LaAg35 in P-6m2
functional: r2SCAN meta-GGA
formation energy: 0.01 eV per atom

KMnO2 in Cmcm, #63
functional: DFT (PBEsol)
formation energy: -1.59 eV per atom

AlCaLuO4 in Pnma, #62
functional: HSE06 hybrid DFT
formation energy: -3.33 eV per atom

MgHf18N12S15 in Cm
functional: r2SCAN meta-GGA
formation energy: -1.87 eV per atom

GaMoSTe2 in R3m, #160
functional: r2SCAN+rVV10
formation energy: -0.49 eV per atom

Rb2AsSe2 in P21/c
functional: HSE06+D3
formation energy: -0.94 eV per atom

MnFe2Al2 in Cmmm
functional: r2SCAN meta-GGA
formation energy: -0.21 eV per atom

HHf3Hg3Os4Zr3 in Imm2, #44, spin-unpolarized
functional: r2SCAN meta-GGA
formation energy: -0.44 eV per atom

AgAlBiCaY4 in Ima2, #46
functional: r2SCAN meta-GGA
formation energy: -0.50 eV per atom

RaAgBiTe3 in Cmcm
functional: r2SCANh
formation energy: -0.86 eV per atom

BiF7Sb in P1, #1
functional: HSE06 hybrid DFT
formation energy: -2.41 eV per atom

Ba7Cl2O15Ru4 in R-3m, #166
functional: r2SCAN meta-GGA
formation energy: -2.28 eV per atom

CrMgO4 in Cmcm, #63
functional: HSE06 hybrid DFT
formation energy: -1.95 eV per atom
experiment: CrMgO4 (phase not stated): formation enthalpy -321.1 kcal/mol (298 K)

Al6CdGa3Hg3Ir8Pd3 in P4mm, #99
functional: r2SCAN meta-GGA
formation energy: -0.68 eV per atom

F8PdTi in C2, #5
functional: r2SCAN+rVV10
formation energy: -2.51 eV per atom

Ge2Si4V3 in C222, #21
functional: r2SCAN meta-GGA
formation energy: -0.33 eV per atom